First-principles data

According to DD-r2SCAN, a pair made of an O interstitial and F at the C position in 4H-silicon carbide (P6$_{3}$mc) (minimum-energy configuration at every charge state) (remark: not checked against measurements) has a transition level above valence band (+1/0) of 2.95 eV, a pressure coefficient of the transition level's height above the valence band (+1/0) of 8 meV/GPa and a pressure coefficient of the transition level's depth below the conduction band (+1/0) of -5 meV/GPa.

At the ωB97M-V/C-PCM//B3LYP-D4 level, OH⁻-mediated Si–O bond scission in aqueous Si(OH)$_{3}$-OAl(OH)$_{2}$(H$_{2}$O) (a molecular model of aluminum silicate) (3 extra explicit H2O, [etchant] = 1 M, associative alternative to the lowest pathway found) (remark: this method missed its lab check; the metal has fewer neighbors than in many solids, so may react far more easily than its film; the metal may hold too few waters; forms with a further bridge, which can be much lower, were left out) shows a Gibbs energy barrier at 25 °C (largest rise from the reactants or any minimum reached first) of 122.4 kJ/mol.

At the RPBE//rev-vdW-DF2 level, the elementary step SiH$_{3}$CH$_{3}$* + * → CH$_{3}$* + SiH$_{3}$* on Ru(0001) (remark: it probably has a faster way to split; only an estimate, as no saddle converged; a reactant or product has no intact minimum) shows an energy of the transition state relative to the gas-phase reactant of -0.98 eV.

According to r2SCAN-D4//ωB97X-D3(BJ), the gas-phase dissociation ZnMe(SH) → ZnMe + SH (remark: not checked against measurements) has a bond dissociation energy at 0 K of 3.64 eV.

At the LDA on r2SCAN+rVV10 geometries level, a freestanding ZrO$_{2}$ membrane with (111) faces and 5 cation layers, derived from the polar oIII polymorph (Pca2_1) (c as the polar axis, uptake of 2 H$_{2}$O per surface in a 46 Å² cell) (remark: not checked against measurements; includes the effect of the field from its faces' net charge; it may have no barrier to the lower form; only metastable) shows an excess energy per surface area (mean of both faces, relative to the crystal and free H2O at 0 K) of 0.361 J/m² and an energy relative to the bulk monoclinic (P21/c) phase and free H2O at 0 K of 143.3 meV per cation.

At the r2SCAN meta-GGA level, the 13 O atoms (those within 4 Å of the defect) at an O vacancy (charge +2; the missing O was bonded to 2 Ga and 1 Zn; nearest metals Ga at 2.3 Å, Zn at 2.6 Å, Ga at 3.0 Å, Ga at 3.4 Å and Zn at 3.4 Å) in amorphous-phase InGaZnO$_{4}$ (remark: not checked against measurements; a learned potential made the glass; without the cell's charged background, about 0.2 eV higher per unit of positive charge) shows a mean initial-state O 1s binding-energy shift (relative to the same atoms without the defect) of 0.01 eV.

At the r2SCAN+rVV10 level, the reaction Mo(NtBu)2(NMe2)2 → Mo(NtBu)2(NMe2)* + NMe2* (Mo(NtBu)2(NMe2)2 = bis(tert-butylimido)bis(dimethylamido)molybdenum) at a full inhibitor layer of 3-hexyne (bound by hexyne → C6H9* + ½ H2; 3.4 per nm²) on clean (110) facet of W (1.48 nm² of surface per supercell) (remark: not checked against measurements; a higher saddle may lie on the way) shows a transition-state energy (relative to the separated reactants) of 3.25 eV, an activation barrier (from the adsorbed state) of 4.10 eV and a shift of the transition-state energy by the inhibitor (inhibited less uninhibited surface, each at its best site) of 8.69 eV.

At the RPBE//rev-vdW-DF2 level, SiCl3F adsorbed on Si-terminated CoSi2(111) (remark: the same calculation in rev-vdW-DF2 missed its lab check) shows an adsorption energy (negative if bound) of 0.22 eV and a formation energy (against HF(g), SiH4(g), HCl(g) and H2(g)) of -3.00 eV.

According to r2SCAN+rVV10, CoCp(CO)2 adsorbed on bare Si(100), with buckled dimers (p(2×2)) (0.85 intact molecules per nm²) (remark: this method missed its lab check; partly dissociated, with a bond stretched by over 18%) has an adsorption energy (negative if bound) of -2.10 eV.

According to PBEsol ΔSCF on r2SCAN+rVV10 geometries, an I atom (in H2ISi; bonded to Si) of the adsorbed product of the step N-H* + SiH2I2 → N-SiH2I* + HI on β-Si$_{3}$N$_{4}$(0001) surface with 6.0 NH$_{2}$ and 6.0 NH groups per nm² (surface coverage 0.67 nm⁻²) (remark: its lab check passed, but had no case like this; the product may have lower forms) has a core-level I 3d5/2 binding energy (from the vacuum level of the adsorbate-free surface, calibrated to one measured line) of 624.47 eV.

At the PBEsol (partly with r2SCAN force constants) + T-matrix and Boltzmann transport level, a H interstitial in α-germanium (1E20 defects/cc, defect charge -1, free-carrier scattering off) (remark: the same calculation in r2SCAN missed its lab check on dopants that give free carriers; from a small supercell, whose images affect the defect strongly; the host's gap nearly or wholly closes in this functional; sensitive to a small gap between the defect's levels) shows a lattice thermal conductivity at 300 K (free paths limited by boundaries to 20 nm) of 6.17 W/(m K), a lattice thermal conductivity at 300 K (free paths limited by boundaries to 100 nm) of 11.8 W/(m K) and a lattice thermal conductivity at 300 K (free paths limited by boundaries to 1000 nm) of 20.7 W/(m K).

At the HSE06 hybrid DFT level, Si on Te's site in 2H-MoTe2 (P63/mmc) shows a highest stable charge of 0.00 e.